* KBaAg (Cmcm, orthorhombic), wavelength: 530, thickness: 10: PBE, from the optical spectrum plasma energy of the free electrons 2.19 eV
* Zr₇ZnP₈ (Fm3̄m, cubic): r2SCAN, from the optical spectrum plasma energy of the free electrons 4.66 eV
* LiCuS₄ (P2/m, monoclinic): r2SCAN, from the optical spectrum plasma energy of the free electrons 4.44 eV
* NbSe3 (P21/m): r2SCAN, from the optical spectrum plasma energy of the free electrons 4.58 eV
* Ag2Nb3TeS6 (Amm2): r2SCAN, from the optical spectrum plasma energy of the free electrons 2.08 eV
* YNiRh₂Si₂ (Imma, orthorhombic): r2SCAN+rVV10, from the optical spectrum plasma energy of the free electrons 3.01 eV
* Ba₃Nb₁₀O₂₀ (P2/m, monoclinic): r2SCAN, from the optical spectrum plasma energy of the free electrons 2.02 eV
* Ba₂Ag₂I (R3̄m, rhombohedral): r2SCAN+rVV10, from the optical spectrum plasma energy of the free electrons 3.20 eV
* BaCaHg (I4mm, tetragonal), wavelength: 532, thickness: 10: PBEsol, from the optical spectrum plasma energy of the free electrons 3.60 eV
* NbSe₂ (P6₃/mmc, hexagonal), wavelength: 633, thickness: 200: r2SCAN, from the optical spectrum plasma energy of the free electrons 2.75 eV
* Nb₃Pd₈In₇ (P4/mmm, tetragonal): r2SCAN, from the optical spectrum plasma energy of the free electrons 5.34 eV
* Li₃Hg (P6₃/mmc, hexagonal), wavelength: 300, thickness: 10: PBE, from the optical spectrum plasma energy of the free electrons 5.67 eV